First-principles data

reaction Ru(Me-amd)2(CO)2* → Ru(Me-amd)(CO)2* + Me-amd* on Al-terminated RuAl(100) precovered with 14.9 Al per nm², 1.61 nm² cell, Me-amd: N,N'-dimethylacetamidinate
functional: harmonic transition-state theory on RPBE//rev-vdW-DF2
remark: the surface itself rearranges; the layer is metastable; DFT didn't follow the whole path; may be too fast, as any rise to the separated fragments isn't counted; the reactant is unbound in this method, so this means little
log10 k_fwd (s⁻¹) at 200 °C: -3.7
log10 k_fwd (s⁻¹) at 300 °C: -1.0
log10 k_fwd (s⁻¹) at 400 °C: 0.9

Ir(211): BH₂OC(CF₃)(CHC(CF₃)(O))* -> BHOC(CF₃)(CHC(CF₃)(O))* + H*
functional: harmonic transition-state theory on rev-vdW-DF2
remark: this method missed its lab check on barriers; a bond is so stretched that an adsorbate may be little more than its pieces; a lower, chelated state may have been missed; the barrier may be far too high, as the path may not begin at the reactant's lowest pose
log10 k_fwd (s⁻¹) at 200 °C: 10.0
log10 k_fwd (s⁻¹) at 300 °C: 10.4
log10 k_fwd (s⁻¹) at 400 °C: 10.7

SiHCl₃(ads) → SiCl₃(ads) + H(ads) on C54 TiSi₂(111) (Si termination, N(CH₃)₂ precoverage 3.7 nm⁻²), 1.36 nm² cell
functional: harmonic transition-state theory on rev-vdW-DF2
remark: this method missed its lab check on clean surfaces' barriers; the barrier may be too high, as the path starts above the reactants' lowest state; the layer rearranges into a higher form than its reference, and a lower one may exist; DFT didn't follow the whole path; may be too fast, as any rise to the separated fragments isn't counted
log10 k_fwd (s⁻¹) at 200 °C: 0.2
log10 k_fwd (s⁻¹) at 300 °C: 2.2
log10 k_fwd (s⁻¹) at 400 °C: 3.6
log10 of the reactive sticking probability at 300 °C, assuming no blocking by the layer: -10.7

elementary step Si₃H₈* → SiH₃SiHSiH₃* + H* on the Si-terminated (101̄2) surface of NbSi₂ at a preadsorbed Si coverage of 13.7 nm⁻², 1.53 nm² cell
functional: harmonic transition-state theory on RPBE//rev-vdW-DF2
remark: the layer has a lower arrangement that the search missed; the reactant is unbound in this method, so this means little
log10 k_fwd (s⁻¹) at 200 °C: 4.7
log10 k_fwd (s⁻¹) at 300 °C: 5.9
log10 k_fwd (s⁻¹) at 400 °C: 6.8

surface reaction MoO₂(CH₃)I* + H* ⟶ MoO₂I* + CH₄* on the Mo(111) slab
functional: harmonic transition-state theory on r2SCAN+rVV10//rev-vdW-DF2
remark: the same calculation in rev-vdW-DF2 missed its lab check on barriers
log10 of the site-normalized forward rate constant in s⁻¹ at unit coverages, 200 °C: 1.9
log10 of the site-normalized forward rate constant in s⁻¹ at unit coverages, 300 °C: 4.0
log10 of the site-normalized forward rate constant in s⁻¹ at unit coverages, 400 °C: 5.5

reaction AlF* → Al* + F* on Al-terminated D023-ZrAl3(110)
functional: harmonic transition-state theory on rev-vdW-DF2
remark: this method missed its lab check on barriers
log10 k_fwd (s⁻¹) at 200 °C: 9.7
log10 k_fwd (s⁻¹) at 300 °C: 10.1
log10 k_fwd (s⁻¹) at 400 °C: 10.5
log10 of the reverse reaction rate per site in s⁻¹ at unit coverages and 300 °C: 8.1
base-10 logarithm of the reactive sticking coefficient at 300 °C: 0.0

reaction Rh(cyclo[CCH2CH2CHCHCH2CH2CH])(acac)* → Rh(acac)* + cyclo[CCH2CH2CHCHCH2CH2CH]* on Rh(100), acac: acetylacetonate
functional: harmonic transition-state theory on optB88-vdW//rev-vdW-DF2
remark: the same calculation in rev-vdW-DF2 missed its lab check on barriers; a much lower path may exist; DFT didn't follow the whole path
log10 k_fwd (s⁻¹) at 200 °C: -0.6
log10 k_fwd (s⁻¹) at 300 °C: 1.9
log10 k_fwd (s⁻¹) at 400 °C: 3.7
log10 of the reverse reaction rate per site in s⁻¹ at unit coverages and 300 °C: 4.0

Mo(PF₃)₅* → Mo(PF₃)₄* + PF₃* on Si-terminated Mo₅Si₃(110)
functional: harmonic transition-state theory on r2SCAN+rVV10//rev-vdW-DF2
remark: the same calculation in rev-vdW-DF2 missed its lab check on barriers
log10 k_fwd (s⁻¹) at 200 °C: 6.6
log10 k_fwd (s⁻¹) at 300 °C: 7.8
log10 k_fwd (s⁻¹) at 400 °C: 8.6
log10 of the reverse reaction rate per site in s⁻¹ at unit coverages and 300 °C: -3.8

Ni(tmeda)Cl₂* + AlH(CH₃)₂* -> Ni(tmeda)Cl* + AlH(CH₃)₂Cl* on the Al-terminated (100) surface of NiAl, tmeda: tetramethylethylenediamine
functional: harmonic transition-state theory on optB88-vdW//rev-vdW-DF2
remark: the same calculation in rev-vdW-DF2 missed its lab check on barriers; the barrier may be far too high, as the path may not begin at the reactant's lowest pose; only an estimate, as no saddle converged
log10 of the site-normalized forward rate constant in s⁻¹ at unit coverages, 200 °C: 8.9
log10 of the site-normalized forward rate constant in s⁻¹ at unit coverages, 300 °C: 9.4
log10 of the site-normalized forward rate constant in s⁻¹ at unit coverages, 400 °C: 9.8

reaction H2* + Cl* → HCl* + H* on Al/Cu-terminated θ-CuAl2(101)
functional: harmonic transition-state theory on optB88-vdW//rev-vdW-DF2
remark: the same calculation in rev-vdW-DF2 missed its lab check on barriers
log10 of the site-normalized forward rate constant in s⁻¹ at unit coverages, 200 °C: -3.7
log10 of the site-normalized forward rate constant in s⁻¹ at unit coverages, 300 °C: -1.4
log10 of the site-normalized forward rate constant in s⁻¹ at unit coverages, 400 °C: 0.2
log10 of the reverse reaction rate per site in s⁻¹ at unit coverages and 300 °C: 10.7

reaction Ru(cyclo[CH2CHCHCHCHCH])* → Ru* + cyclo[CH2CHCHCHCHCH]* on Ru(0001) precovered with 3.9 CO per nm², 1.02 nm² cell
functional: harmonic transition-state theory on rev-vdW-DF2
remark: this method missed its lab check on clean surfaces' barriers; DFT didn't follow the whole path
log10 k_fwd (s⁻¹) at 200 °C: 4.1
log10 k_fwd (s⁻¹) at 300 °C: 5.4
log10 k_fwd (s⁻¹) at 400 °C: 6.3
log10 of the reverse reaction rate per site in s⁻¹ at unit coverages and 300 °C: 1.7

splitting of adsorbed SiHBr₂ into adsorbed SiBr₂ and one hydrogen adatom on the silicon-terminated (101̄1) plane of hexagonal MoSi₂
functional: harmonic transition-state theory on optB88-vdW//rev-vdW-DF2
remark: the same calculation in rev-vdW-DF2 missed its lab check on barriers; the surface itself rearranges; a bond is so stretched that an adsorbate may be little more than its pieces; no saddle, as the path falls straight to the products
log10 k_fwd (s⁻¹) at 200 °C: 11.3
log10 k_fwd (s⁻¹) at 300 °C: 11.5
log10 k_fwd (s⁻¹) at 400 °C: 11.6